* Al2CuNi3 (No. 65), (100) face, 5.2 Å thick: DFT-r2SCAN surface formation energy 2.27 J/m²
* Ni2GaS3 (Cc), (010) surface, 10.8 Å film: DFT-r2SCAN surface formation energy 0.64 J/m²
* Hf2NNiZn (No. 129), (100) face, 6.8 Å thick: SevenNet-0 (machine-learned potential) surface formation energy 1.22 J/m²
* CaGeO6Se (No. 149), (11-20) face, 7.3 Å thick: DFT-PBEsol surface formation energy 1.08 J/m²
* CsScS2 (R3m), (11-20) surface, 13.4 Å film: PET-OMat-S (machine-learned potential) surface formation energy 0.28 J/m²
* AlAsB2P2 (No. 119), (100) face, 8.6 Å thick: DFT-PBEsol surface formation energy 1.22 J/m²
* Ag2Au4Pd5 (No. 2), (100) face, 4.8 Å thick: EAM (force field) surface formation energy 1.50 J/m²
* Se3Sn2 (No. 167), (10-11) face, 8.7 Å thick: DFT-r2SCAN (remark: doubtful: it includes the strain energy of another functional's geometry) surface formation energy 0.28 J/m²
* CdGa2HfO6 (No. 164), (11-20) face, 3.4 Å thick: DFT-r2SCAN surface formation energy 0.66 J/m²
* AlAs3Ga2 (No. 5), (100) face, 12.0 Å thick: DFT-HSE06 surface formation energy 0.76 J/m²
* CaCu2As2 (P4/nmm), (100) surface, 8.2 Å film: r²SCAN-L (remark: doubtful: it includes the strain energy of another functional's geometry) surface formation energy 0.73 J/m²
* As2BaCa (No. 187), (11-20) face, 9.5 Å thick: DFT-HSE06 (remark: doubtful: it includes the strain energy of another functional's geometry) surface formation energy 0.77 J/m²
* Pd3S2 (R32), (10-11) surface, 13.1 Å film: TM (remark: doubtful: it includes the strain energy of another functional's geometry) surface formation energy 0.72 J/m²
* Ga2AlSb3 (P63mc), (10-10) surface, 3.7 Å film: DFT-PBEsol surface formation energy 0.45 J/m²
* α-cristobalite GeO2, (101) face, 12.3 Å thick: MACE-MPA-0 (machine-learned potential) surface formation energy 0.78 J/m²
* Br3CsK2 (No. 71), (010) face, 13.7 Å thick: DFT-r2SCAN surface formation energy 0.10 J/m²
* InAl3PAs3 (P3m1), (11-20) surface, 4.0 Å film: N12 (remark: doubtful: it includes the strain energy of another functional's geometry) surface formation energy 0.48 J/m²
* NbSi6Ti2 (No. 21), (001) face, 19.7 Å thick: rev-vdW-DF2 (remark: doubtful: it includes the strain energy of another functional's geometry) surface formation energy 2.22 J/m²
* AlGa2La4 (No. 166), (10-11) face, 8.8 Å thick: SevenNet-l3i5 (machine-learned potential) surface formation energy 0.57 J/m²
* CrHfN (No. 129), (100) face, 4.6 Å thick: SevenNet-0 (machine-learned potential) surface formation energy 2.41 J/m²
* Ag2AuSn (No. 119), (100) face, 4.3 Å thick: DFT-r2SCAN surface formation energy 0.73 J/m²
* AsSbSc2 (No. 123), (110) face, 8.4 Å thick: rMS-RPBEl (remark: doubtful: it includes the strain energy of another functional's geometry) surface formation energy 0.50 J/m²
* BaPb4Se5 (No. 71), (010) face, 6.2 Å thick: PET-OMat-S (machine-learned potential) surface formation energy 0.12 J/m²
* CuF6NiSr (No. 5), (100) face, 8.1 Å thick: DFT-r2SCAN surface formation energy 0.56 J/m²